Simulation summary

According to HSE06 on r2SCAN geometries, an In atom (neighbours O at 2.13, 2.16, 2.17 and 2.17 Å; nearest metal Ga at 3.03 Å; 2.0 Å from the defect) with the most spin in its sphere at an O vacancy (charge +1; the missing O was bonded to 2 In and 2 Zn; nearest metals In at 2.0 Å, Zn at 2.1 Å, Zn at 2.3 Å, In at 2.8 Å and Zn at 3.2 Å) in amorphous In-Ga-Zn-O (In:Ga:Zn = 1:3:2) (remark: not checked against measurements; a learned potential made the glass; this method's Ga and In couplings were 30 to 70% too small in two measured radicals; the isotropic part lacks core polarization; this form is never the stable one in HSE06) has an isotropic part of the ¹¹⁵In hyperfine tensor of 3759 MHz, a ¹¹⁵In A-tensor principal value (smallest by absolute value) of 3680 MHz, an intermediate-magnitude principal value of the ¹¹⁵In hyperfine tensor of 3685 MHz and a principal hyperfine parameter A_ii of ¹¹⁵In (largest in magnitude) of 3914 MHz.

According to r²SCAN, an In atom (neighbours O at 2.05, 2.10, 2.11, 2.25, 2.33 and 2.64 Å; nearest metal Zn at 3.12 Å; 3.57 Å from the defect) at interstitial H (charge 0; as H on metal; nearest metals Zn at 1.7 Å, Zn at 2.7 Å, Zn at 2.8 Å, Ga at 2.9 Å and Zn at 3.0 Å) in amorphous InGaZnO4 (remark: a learned potential made the glass; this method's Ga and In couplings were 30 to 70% too small in two measured radicals; the isotropic part lacks core polarization; this form is never the stable one in HSE06) has an isotropic part of the ¹¹⁵In hyperfine tensor of -24.8 MHz, a ¹¹⁵In A-tensor principal value (smallest by absolute value) of -24.6 MHz, an intermediate-magnitude principal value of the ¹¹⁵In hyperfine tensor of -24.8 MHz and a principal hyperfine parameter A_ii of ¹¹⁵In (largest in magnitude) of -25.0 MHz.

At the r²SCAN level, an In atom (neighbours O at 2.12, 2.14, 2.16 and 2.20 Å; nearest metal Zn at 2.88 Å; 2.07 Å from the defect) with the most spin in its sphere at an O vacancy (charge +1; the missing O was bonded to 1 In and 2 Zn; nearest metals Zn at 1.8 Å, In at 2.1 Å, Zn at 2.5 Å, In at 3.5 Å and In at 3.5 Å) in amorphous In-Zn oxide (In:Zn = 2:1) (remark: not checked against measurements; a learned potential made the glass; this method's Ga and In couplings were 30 to 70% too small in two measured radicals; the isotropic part lacks core polarization; this form is never the stable one in HSE06) shows an isotropic part of the ¹¹⁵In hyperfine tensor of 2287 MHz, a ¹¹⁵In A-tensor principal value (smallest by absolute value) of 2196 MHz, an intermediate-magnitude principal value of the ¹¹⁵In hyperfine tensor of 2200 MHz and a principal hyperfine parameter A_ii of ¹¹⁵In (largest in magnitude) of 2464 MHz.

At the HSE06 on r2SCAN geometries level, an In atom (neighbours O at 2.07, 2.08, 2.11 and 2.12 Å; nearest metal Zn at 2.91 Å; 4.34 Å from the defect) at an O vacancy holding one H (charge 0; as H on metal; the missing O was bonded to 1 In, 1 Ga and 2 Zn; nearest metals In at 2.0 Å, In at 2.0 Å, Zn at 2.1 Å, Ga at 2.6 Å and Zn at 3.3 Å) in amorphous In-Ga-Zn oxide (In:Ga:Zn = 1:1:2) (remark: not checked against measurements; a learned potential made the glass; it may ionize in a larger cell; this method's Ga and In couplings were 30 to 70% too small in two measured radicals; the isotropic part lacks core polarization; this form is never the stable one in HSE06) shows an isotropic part of the ¹¹⁵In hyperfine tensor of 147 MHz, a ¹¹⁵In A-tensor principal value (smallest by absolute value) of 145 MHz, an intermediate-magnitude principal value of the ¹¹⁵In hyperfine tensor of 146 MHz and a principal hyperfine parameter A_ii of ¹¹⁵In (largest in magnitude) of 150 MHz.

At the r²SCAN level, an In atom (neighbours O at 2.05, 2.05 and 2.13 Å; nearest metal Zn at 3.32 Å; 1.98 Å from the defect) with the most spin in its sphere at an O vacancy (charge +1; the missing O was bonded to 2 In and 2 Zn; nearest metals In at 2.0 Å, Zn at 2.1 Å, In at 2.2 Å, Zn at 2.6 Å and Ga at 3.6 Å) in amorphous In-Ga-Zn-O (In:Ga:Zn = 5:1:6) (remark: not checked against measurements; a learned potential made the glass; this method's Ga and In couplings were 30 to 70% too small in two measured radicals; the isotropic part lacks core polarization; this form is never the stable one in HSE06) shows an isotropic part of the ¹¹⁵In hyperfine tensor of 3944 MHz, a ¹¹⁵In A-tensor principal value (smallest by absolute value) of 3835 MHz, an intermediate-magnitude principal value of the ¹¹⁵In hyperfine tensor of 3838 MHz and a principal hyperfine parameter A_ii of ¹¹⁵In (largest in magnitude) of 4158 MHz.

According to HSE06 on r2SCAN geometries, an In atom (neighbours O at 2.02, 2.05, 2.14, 2.25, 2.43 and 2.46 Å; nearest metal Ga at 3.09 Å; 3.33 Å from the defect) at interstitial H (charge 0; as H on metal; nearest metals Zn at 1.7 Å, Zn at 1.9 Å, Zn at 2.7 Å, In at 3.0 Å and Zn at 3.1 Å) in amorphous In-Ga-Zn oxide (In:Ga:Zn = 3:1:2) (remark: a learned potential made the glass; the structure isn't a minimum in HSE06; this method's Ga and In couplings were 30 to 70% too small in two measured radicals; the isotropic part lacks core polarization; this form is never the stable one in HSE06) has an isotropic part of the ¹¹⁵In hyperfine tensor of -21.7 MHz, a ¹¹⁵In A-tensor principal value (smallest by absolute value) of -21.1 MHz, an intermediate-magnitude principal value of the ¹¹⁵In hyperfine tensor of -21.9 MHz and a principal hyperfine parameter A_ii of ¹¹⁵In (largest in magnitude) of -22.0 MHz.

According to r²SCAN, an In atom (neighbours O at 2.08, 2.14, 2.16, 2.16 and 2.25 Å; nearest metal Zn at 3.07 Å; 4.17 Å from the defect) at an O vacancy holding one H (charge 0; as H on metal; the missing O was bonded to 1 In, 1 Ga and 1 Zn; nearest metals Zn at 1.9 Å, Ga at 1.9 Å, In at 2.2 Å, Ga at 3.3 Å and Ga at 3.8 Å) in amorphous In-Ga-Zn-O (In:Ga:Zn = 3:2:1) (remark: not checked against measurements; a learned potential made the glass; this method's Ga and In couplings were 30 to 70% too small in two measured radicals; the isotropic part lacks core polarization; this form is never the stable one in HSE06) has an isotropic part of the ¹¹⁵In hyperfine tensor of 131 MHz, a ¹¹⁵In A-tensor principal value (smallest by absolute value) of 128 MHz, an intermediate-magnitude principal value of the ¹¹⁵In hyperfine tensor of 128 MHz and a principal hyperfine parameter A_ii of ¹¹⁵In (largest in magnitude) of 138 MHz.

According to HSE06 on r2SCAN geometries, an In atom (neighbours O at 2.10, 2.10, 2.11, 2.14 and 2.16 Å; nearest metal Zn at 2.94 Å; 4.99 Å from the defect) at an O vacancy (charge +1; the missing O was bonded to 2 In and 2 Zn; nearest metals In at 2.0 Å, Zn at 2.1 Å, In at 2.5 Å, Zn at 2.6 Å and Zn at 3.4 Å) in amorphous oxide of In and Zn in the atomic ratio 1:5 (remark: not checked against measurements; a learned potential made the glass; it may ionize in a larger cell; this method's Ga and In couplings were 30 to 70% too small in two measured radicals; the isotropic part lacks core polarization; this form is never the stable one in HSE06) has an isotropic part of the ¹¹⁵In hyperfine tensor of 135 MHz, a ¹¹⁵In A-tensor principal value (smallest by absolute value) of 130 MHz, an intermediate-magnitude principal value of the ¹¹⁵In hyperfine tensor of 131 MHz and a principal hyperfine parameter A_ii of ¹¹⁵In (largest in magnitude) of 145 MHz.